1. tellurium dioxide (C2, monoclinic), -3% equibiaxial strain in (100): PET-OMAD-S+D3(BJ) (machine-learned potential) (remark: doubtful: it relaxed to a cell whose proportions differ from the given one's by over 8%) elastic strain energy 7.263 meV per atom, mean in-plane stress (negative in compression) -2.802 GPa
2. chalcopyrite silver thiogallate (I-42d, tetragonal), uniaxially strained by +2.4% along [110]: r2SCAN elastic strain energy 2.364 meV per atom, uniaxial stress σ (positive in tension) 1.468 GPa
3. 2H-germanium, uniaxially strained by +2% along [1-100]: GFN1-xTB (tight binding) elastic strain energy 2.788 meV per atom, uniaxial stress σ (positive in tension) 1.796 GPa
4. WPd3 (I4/mmm), +1% uniaxial strain along [110]: EAM (force field) elastic strain energy 0.463 meV per atom, uniaxial stress σ (positive in tension) 0.879 GPa
5. CaGeO3 perovskite (Pnma), -2.25% biaxial strain in the (100) plane, other dimensions held: rigid-ion Morse (force field) elastic strain energy 18.52 meV per atom, mean in-plane stress (negative in compression) -13.30 GPa
6. C2SiTi (P-4m2, tetragonal), uniaxially strained by -0.5% along [110]: PET-MAD-S 1.6 (machine-learned potential) elastic strain energy 0.092 meV per atom, uniaxial stress σ (positive in tension) -0.586 GPa
7. GeO7Sc2Si (Cm, monoclinic), -2.25% biaxial strain in (001), no Poisson relaxation: PET-OMat-S (machine-learned potential) elastic strain energy 12.18 meV per atom, mean in-plane stress (negative in compression) -7.257 GPa
8. Mg3O4Zn (C2/m, monoclinic), -1.5% equibiaxial strain in (100): rigid-ion Morse (force field) elastic strain energy 4.911 meV per atom, mean in-plane stress (negative in compression) -5.712 GPa
9. HfMg2O4 (C2/m, monoclinic), -1.5% equibiaxial strain in (100): SevenNet-l3i5 (machine-learned potential) elastic strain energy 4.451 meV per atom, mean in-plane stress (negative in compression) -3.652 GPa
10. Au2MgMnN2Ni4 (I4/mmm, tetragonal), -1% equibiaxial strain in (100): HSE06 (remark: not the ground state; doubtful) elastic strain energy 2.187 meV per atom, mean in-plane stress (negative in compression) -2.933 GPa
11. gamma''-NbNi3 (I4/mmm, tetragonal), uniaxially strained by +0.5% along [110]: PET-OMat-S (machine-learned potential) elastic strain energy 0.227 meV per atom, uniaxial stress σ (positive in tension) 1.171 GPa
12. delafossite cuprous aluminate (R-3m, rhombohedral), uniaxially strained by +0.8% along [11-20]: r2SCAN elastic strain energy 0.562 meV per atom, uniaxial stress σ (positive in tension) 2.258 GPa
13. LaPtSn (P-6m2, hexagonal), -3.6% equibiaxial strain in (11-20): r2SCAN (remark: doubtful) elastic strain energy 20.46 meV per atom
14. magnesium cyanamide (R-3m, rhombohedral), +1.5% equibiaxial strain in (0001): SevenNet-0 (machine-learned potential) elastic strain energy 1.985 meV per atom, mean in-plane stress (negative in compression) 1.864 GPa
15. magnesium selenide (R3m, rhombohedral), uniaxially strained by +3% along [1-100]: SCAN+rVV10 elastic strain energy 3.525 meV per atom, uniaxial stress σ (positive in tension) 1.525 GPa
16. cobalt monoboride (Pnma, orthorhombic), +3% biaxial strain in (010), no Poisson relaxation: HSE06 elastic strain energy 29.91 meV per atom, mean in-plane stress (negative in compression) 20.01 GPa
17. Hf2PbC (P63/mmc), +1.5% biaxial strain in the (0001) plane: PET-MAD-S 1.6 (machine-learned potential) elastic strain energy 6.109 meV per atom, mean in-plane stress (negative in compression) 3.574 GPa
18. geikielite (magnesium metatitanate) (R-3, rhombohedral), +2% equibiaxial strain in (11-20): PET-OMat-S+D3(BJ) (machine-learned potential) elastic strain energy 7.284 meV per atom, mean in-plane stress (negative in compression) 5.503 GPa
19. F2FrK (R-3m, rhombohedral), -3.6% biaxial strain in (0001), no Poisson relaxation: PBEsol elastic strain energy 12.99 meV per atom, mean in-plane stress (negative in compression) -2.708 GPa
20. As4Ga3In2Sb (R3m, rhombohedral), +2% equibiaxial strain in (0001): GFN1-xTB (tight binding) elastic strain energy 5.803 meV per atom, mean in-plane stress (negative in compression) 1.728 GPa
21. Ga3N2As (P3m1), +2% biaxial strain in the (10-10) plane: HSE06 (remark: doubtful) elastic strain energy 9.316 meV per atom
22. AlAsGa2P2 (P3m1, trigonal), +3.6% equibiaxial strain in (0001): PET-MAD-S 1.6 (machine-learned potential) elastic strain energy 27.33 meV per atom, mean in-plane stress (negative in compression) 5.463 GPa
23. Cl5Fr2NbSe (I4mm, tetragonal), uniaxially strained by +3% along [001]: r2SCAN elastic strain energy 0.826 meV per atom, uniaxial stress σ (positive in tension) 0.293 GPa
24. CdHgSe2 (Cm, monoclinic), +0.75% equibiaxial strain in (001): Stillinger-Weber (force field) elastic strain energy 0.862 meV per atom, mean in-plane stress (negative in compression) 0.653 GPa